When LiFeCrF6 in P42nm is calculated with r²SCAN+U (remark: the magnetic order is undecided), the magnetization M is 0.11 Bohr magnetons per atom.
We ran r²SCAN+rVV10 on monoclinic K₄MnO₃I₂ in C2/m, No. 12 and found that its magnetization M is 0.00 Bohr magnetons per atom.
We ran r2SCAN on tetragonal Cu₂TlSb₂ in I4/mmm, No. 139 and found that its magnetization M is 0.00 Bohr magnetons per atom.
When monoclinic LiAl(SO₄)₂ in C2, No. 5 is calculated with HSE06, the magnetization M is 0.00 Bohr magnetons per atom.
We ran r²SCAN+U+rVV10 on monoclinic LiCrPO₄ in P2₁/m, No. 11 and found that its magnetization M is 0.00 Bohr magnetons per atom.
When hexagonal BaCa₂Zn₃Si₃ in P6̄m2, No. 187 is calculated with r2SCAN, the magnetization M is 0.00 Bohr magnetons per atom.
We ran r2SCAN on rhombohedral Sr₃Er₂O₆ in R3̄c, No. 167 (remark: 4f moments left out) and found that its magnetization M is 0.00 Bohr magnetons per atom.
We ran optB86b-vdW on rhombohedral Pa in R3̄m, No. 166 and found that its magnetization M is 0.00 Bohr magnetons per atom.
We ran r2SCAN on monoclinic Li₂LaBiI₆ in P2₁/m, No. 11 and found that its magnetization M is 0.00 Bohr magnetons per atom.
When U9B2N9 in C2/m is calculated with r2SCAN, the magnetization M is 0.00 Bohr magnetons per atom.
When orthorhombic Cs₂Cr₂Br₅Cl in Cmmm, No. 65 is calculated with r²SCAN+U+rVV10, the magnetization M is 0.80 Bohr magnetons per atom.
We ran r2SCAN on wolframite-type FeVO₄ and found that its magnetization M is 0.00 Bohr magnetons per atom.